First-principles data

Within r²SCAN, scheelite-type KReO4 (temp. 300 K) is found to have a four phonon percent of heat carrying phonons scattering of 16 and a tunnelling percent of conductivity of 16.
Cd4Al6O12S (I-43m) (at 600 K) was studied in r²SCAN, where its four phonon percent of heat carrying phonons scattering equals 14 and its tunnelling percent of conductivity equals 11.
Within r2SCAN+U, gillespite II (BaFeSi4O10) (temp. 300 K) is found to have a four phonon percent of heat carrying phonons scattering of 10 and a tunnelling percent of conductivity of 39.
Within r²SCAN, KNa2YSi6O15 (Imma) (at 600 K) is found to have a four phonon percent of heat carrying phonons scattering of 31.
Within r2SCAN+U, melilite-type K2CoV2O7 (temp. 300 K) is found to have a four phonon percent of heat carrying phonons scattering of 15 and a tunnelling percent of conductivity of 30.
sodium yttrium ruthenium hydride (NaYRuH6) (F-43m) (temp. 600 K) was studied in r²SCAN, where its four phonon percent of heat carrying phonons scattering equals 49 and its tunnelling percent of conductivity equals 8.
BeSeO3·H2O (P2_12_12_1) (temp. 300 K) was studied in r²SCAN, where its four phonon percent of heat carrying phonons scattering equals 7 and its tunnelling percent of conductivity equals 14.
Within r²SCAN, rubidium lithium cobalt hydride (Rb2LiCoH6) (P-3m1) (temp. 300 K) is found to have a four phonon percent of heat carrying phonons scattering of 7 and a tunnelling percent of conductivity of 3.
Ba3Co(CN)3 (P63/m) (at 300 K) was studied in r²SCAN, where its four phonon percent of heat carrying phonons scattering equals 10 and its tunnelling percent of conductivity equals 4.
MnFeP4O12 (C2/c) (temp. 300 K) was studied in r2SCAN+U, where its four phonon percent of heat carrying phonons scattering equals 31 and its tunnelling percent of conductivity equals 33.
RbVF4·2H2O (C2/c) (temp. 300 K) was studied in r2SCAN+U, where its four phonon percent of heat carrying phonons scattering equals 15 and its tunnelling percent of conductivity equals 43.
Within r²SCAN, barium aluminum oxide (BaAl2O4) (Ama2) (temp. 300 K) is found to have a four phonon percent of heat carrying phonons scattering of 7 and a tunnelling percent of conductivity of 31.
Within r²SCAN, lanthanum copper oxide (LaCu7O12) (Im-3) (temp. 300 K) is found to have a four phonon percent of heat carrying phonons scattering of 3 and a tunnelling percent of conductivity of 3.
Within r2SCAN+U, quadruple perovskite CaCu3Mn4O12 (Im-3) (temp. 600 K) is found to have a four phonon percent of heat carrying phonons scattering of 9 and a tunnelling percent of conductivity of 12.
Within r2SCAN+U, K2Co(H2P2O7)2·2H2O (P-1) (at 300 K) is found to have a four phonon percent of heat carrying phonons scattering of 11 and a tunnelling percent of conductivity of 34.
Within r²SCAN, SrB12H12 (P31c) (temp. 600 K) is found to have a four phonon percent of heat carrying phonons scattering of 15 and a tunnelling percent of conductivity of 24.